{"compound": "SnWO4", "space_group": "Pnna", "method": "r2SCAN", "share of Sn s in the conduction edge [%]": 0.00}